DFT results

interstitial H near the interface of Al2O3 on As-terminated In0.5Ga0.5As(001), 1.6 Å into the In0.5Ga0.5As from interface 2, the lower As-terminated (001) face of In0.5Ga0.5As against Al2O3, bonded to 1 As at charge +1, bonded to 1 As at charge -1, Fermi level at the VBM of In0.5Ga0.5As, against H2 molecules | HISS (remark: one site in one model; not checked against measurements) | E_form(q = +1) -0.45 eV | E_form(q = 0) 0.30 eV
the gas-phase reaction SeH2 → SeH + H | a collision-limit estimate on r2SCAN-D4//PBE0-D3(BJ) (remark: not checked against measurements) | log10 k_∞ (s⁻¹), upper bound, 200 °C -19.8 | log10 k_∞ (s⁻¹), upper bound, 300 °C -13.6 | log10 k_∞ (s⁻¹), upper bound, 400 °C -9.2
Pca2_1 ZrO₂(111) ferroelectric capacitor with N-terminated VN(111) electrodes under short-circuit boundary conditions, 6 cation planes thick, rock-salt VN strained to fit the film, abrupt single-domain model, polarization counted from cubic fluorite, planes counted from the interface that the polarization points away from | r2SCAN+rVV10 (remark: not checked against measurements; the electrode is strained by up to 6.5%; an electrode reconstructed) | mean Bader charge per cation in cation plane 1 2.65 e | mean Bader charge per cation in cation plane 2 2.68 e | mean Bader charge per cation in cation plane 3 2.68 e | mean Bader charge per cation in cation plane 4 2.68 e | mean Bader charge per cation in cation plane 5 2.68 e | mean Bader charge per cation in cation plane 6 2.59 e
C49 TiSi2 in Cmcm | r2SCAN + Boltzmann transport (remark: this method missed its lab check) | electron-phonon resistivity at 373 K along [100] 18.6 uOhm cm | b-axis phonon-limited resistivity at 373 K 49.8 uOhm cm | ρ_ph along the c axis at 373 K 17.5 uOhm cm | phonon-limited electrical resistivity at 373 K, averaged over directions 22.9 uOhm cm